DFT results

PBEsol+SOC predicts that KRhF6 (R-3) has a magnetic moment of 0.25 μB/atom.